First-principles data

Task: estimate the r2SCAN result for BaCaPdSi3 (barium calcium palladium silicide) in Fmmm.
Answer: theoretical band gap 0.00 eV

Task: estimate the HSE06 result for C2 Ce2 Cl1 in C2/c.
Answer: theoretical band gap 0.00 eV

Q: What does HSE06 give for AgCuRuF6 (silver copper ruthenium fluoride) in P4_2nm?
A: The theoretical band gap is 0.78 eV.

Q: What does r²SCAN+rVV10 give for In1 S5 Sr2 Te1 in Cmc2_1?
A: The theoretical band gap is 0.00 eV.

Task: estimate the HSE06 result for Rb2CdU2Te6 (rubidium cadmium uranium telluride) in C2/m.
Answer: theoretical band gap 1.86 eV

Task: estimate the HSE06 result for Ba4GaSb in Pnma.
Answer: theoretical band gap 0.00 eV

Task: estimate the HSE06 result for Ca3MgO4 (calcium magnesium oxide) in Pmmm.
Answer: theoretical band gap 5.63 eV

Q: What does r2SCAN give for Pa4VO10 (protactinium vanadium oxide) in R-3m?
A: The theoretical band gap is 0.00 eV.

Q: What does HSE06 give for WMo3S8 in P-6m2?
A: The theoretical band gap is 1.40 eV.

Q: What does r2SCAN give for intermetallic MgNi6Ga6 in Immm?
A: The theoretical band gap is 0.00 eV.

Task: estimate the HSE06 result for BaSr2MnSe4 in Cmcm.
Answer: theoretical band gap 2.62 eV

Q: What does HSE06 give for Au1 La3 S7 Si1 in P6_3?
A: The theoretical band gap is 2.59 eV.

Q: What does HSE06 give for Br1 F6 P1 Pb1 in P1?
A: The theoretical band gap is 4.62 eV.

Q: What does r2SCAN give for CrMn6GaN2 in P4/mmm?
A: The theoretical band gap is 0.00 eV.

Q: What does r2SCAN give for intermetallic Rh2AuIn in Fm-3m?
A: The theoretical band gap is 0.00 eV.

Task: estimate the HSE06 result for Fr4CdNi3F12 (francium cadmium nickel fluoride) in R-3m.
Answer: theoretical band gap 5.54 eV

Task: estimate the HSE06 result for C10H9BrN4OS in P-1.
Answer: theoretical band gap 3.19 eV

Q: What does HSE06 give for Rb4Np3HfS8 (rubidium neptunium hafnium sulfide) in R-3m?
A: The theoretical band gap is 0.00 eV.

Task: estimate the HSE06 result for Bi3 Cl1 S2 Se2 in C2/m.
Answer: theoretical band gap 0.87 eV

Task: estimate the HSE06 result for K2PdF5 (potassium palladium fluoride) in P4/mmm.
Answer: theoretical band gap 2.80 eV

Task: estimate the HSE06 result for YScSe3 (yttrium scandium selenide) in Imm2.
Answer: theoretical band gap 1.68 eV

Q: What does HSE06 give for RbKHg2Br6 in R3?
A: The theoretical band gap is 0.76 eV.

Task: estimate the HSE06 result for Nb1 O24 P6 Sb3 in R3.
Answer: theoretical band gap 2.62 eV

Q: What does GW (G0W0@r²SCAN) give for YSc5N6 in C2/m?
A: The theoretical band gap is 1.14 eV.

Q: What does r2SCAN give for BaLa2Pd9 in R-3m?
A: The theoretical band gap is 0.00 eV.

Q: What does HSE06 give for Ac1 I1 O2 Pb1 in P2_1/m?
A: The theoretical band gap is 3.88 eV.

Task: estimate the r2SCAN result for SrAg3Pd4O12 (strontium silver palladium oxide) in Im-3.
Answer: theoretical band gap 0.00 eV

Q: What does HSE06 give for Ac2Sn2O7 (actinium tin oxide) in Fd-3m?
A: The theoretical band gap is 3.91 eV.

Q: What does r2SCAN give for NiCuAs2 (nickel copper arsenide) in P-3m1?
A: The theoretical band gap is 0.00 eV.

Task: estimate the HSE06 result for Ca7 Mn6 O20 Sr1 Ti2 in P1.
Answer: theoretical band gap 0.00 eV

Task: estimate the HSE06 result for C12H8N2O6U in Cc.
Answer: theoretical band gap 4.08 eV

Q: What does HSE06 give for Li4Sr2CaSb4 (lithium strontium calcium antimonide) in Immm?
A: The theoretical band gap is 0.00 eV.